According to HSE06, a zirconium-on-scandium substitution (Zr(Sc)) in monoclinic Ga₃ScN₄ in No. 8 has a trap level Et − Ev (+/0) of 3.36 eV and a trap depth Ec − Et (+/0) of 0.03 eV.

According to HSE06, a complex of a silicon-on-aluminum substitution and a hydrogen interstitial defect (Si(Al)–Hᵢ) in sapphire (Al₂O₃) has an association energy (positive if bound) for Si(Al)⁺ + Hᵢ⁺ ⇌ (Si(Al)–Hᵢ)²⁺ of -0.37 eV, an association energy (positive if bound) for Si(Al)⁺ + Hᵢ⁻ ⇌ (Si(Al)–Hᵢ)⁰ of 0.54 eV and an association energy (positive if bound) for Si(Al)⁰ + Hᵢ⁻ ⇌ (Si(Al)–Hᵢ)⁻ of 1.74 eV.

According to r²SCAN+U, the (100) surface of SrNi2V2O8 in I41cd (ending in V over O, from the bulk band edges) has a CBM depth below vacuum of 3.91 eV.

At the r²SCAN with HSE06 band edges level, an oxygen interstitial (Oᵢ) in CaGeO₃ garnet shows a zero-phonon energy for hole capture at a centre of charge -2 of 2.86 eV, a Franck–Condon shift for hole capture at charge -2 of 1.13 eV, an average phonon energy for hole capture in charge state -2 of 55 meV, a lower bound on the Huang–Rhys factor S for hole capture in charge state -2 of 20.5, a classical barrier height Eb for nonradiative h⁺ capture at q = -2 of 0.67 eV and an Eem (radiative h⁺ capture, initial charge -2) of 1.74 eV.

According to r²SCAN, a dilute Au solute in Cr3PdN in P-4m2 (remark: it replaces Pd; with a chemical potential of -0.3 eV for the replaced atom) has a solution energy E_sol (elemental solute reference) of -0.44 eV.

According to HSE06, a complex of a nitrogen-on-oxygen substitution and a fluorine interstitial defect (N(O)–Fᵢ) in monoclinic HfO₂ in No. 14 (remark: N_O–F_i(+4) can rearrange into a lower defect; the host may rearrange around N_O–F_i(+4); N_O–F_i can rearrange into a lower defect; the host may rearrange around F_i(0); F_i can rearrange into a lower defect) has an association energy (positive if bound) for N(O)⁴⁺ + Fᵢ⁰ ⇌ (N(O)–Fᵢ)⁴⁺ of 2.06 eV.

At the r²SCAN with HSE06 band edges level, In vacancy in CuInSiS4 in I-4 (remark: further charges may be stable) shows an unpaired electron count at charge +1 of 0.00, an unpaired electron count at charge -1 of 0.00, an unpaired electron count at charge -2 of 1 and an unpaired electron count at charge -3 of 0.00.

At the r²SCAN level, the (211) facet of tetragonal CoZr₂H₅ in No. 130 (H-terminated, with H and H beneath) shows a sphere-integrated magnetic moment of the topmost cobalt atoms of 1.31 μ_B.

At the r²SCAN with HSE06 band edges level, Te vacancy in Nb3Sb2Te5 in I-43m (site 8c at 0.34 0.34 0.34, in the growth that favours it most) shows a defect formation energy of the -4 charge state for EF at the valence band edge of 6.95 eV.

According to r²SCAN+rVV10 with HSE06 band edges, P on As's site in Ba3Si2As4 in C2/c (site 8f at 0.25 0.2 0.29, in the growth that favours it most) has a defect formation energy of the +1 charge state for EF at the valence band edge of 0.13 eV and a defect formation energy of the 0 charge state for EF at the valence band edge of 0.14 eV.

At the r²SCAN+rVV10 level, a random alloy of GaTe0.364S0.636 in P63/mmc shows an E_mix of 32.7 meV per atom, a regular solution parameter Ω of 0.283 eV per shared site, a mass per unit volume of 4.50 g/cm^3 and an excess volume relative to Vegard's law of 2.5 %.

At the r²SCAN level, the (001) facet of tetragonal MgP₂ in No. 96 (Mg-terminated, with P beneath) shows an isotropic part of the surface stress tensor (positive for tension) of 0.2 N/m.

According to HSE06, the (130) facet of orthorhombic C₁₀H₈N₆Se₂Zn in No. 64 (H-terminated, with HSe, C₂H (out of C₄H₂N), N, C, C₂HN (out of C₄H₂N), H, N, Zn, N and HSe beneath, from the bulk band edges) has an ionization energy of 6.55 eV.

At the r²SCAN level, the (001) facet of orthorhombic GaNb₅ in No. 65 (Nb₂Ga-terminated, with 3 Nb beneath) shows a work function Φ of 3.52 eV.

At the r²SCAN with HSE06 band edges level, an iron-on-zirconium substitution (Fe(Zr)) in hexagonal Zr₂N₂Se in No. 194 (remark: further charges may be stable) shows a spectral width of the emission at T = 300 K (e⁻ capture, initial q = 0) of 0.43 eV.

According to r²SCAN+rVV10, the (101) facet of tetragonal GaAuBa₄ in No. 123 (terminated by 2 Ba, with AuGa beneath) has an isotropic part of the surface stress tensor (positive for tension) of -0.1 N/m.